## La2SbTe3(001) surface (P-4m2, #115)
r2SCAN+rVV10 results
work function Φ: 5.00 eV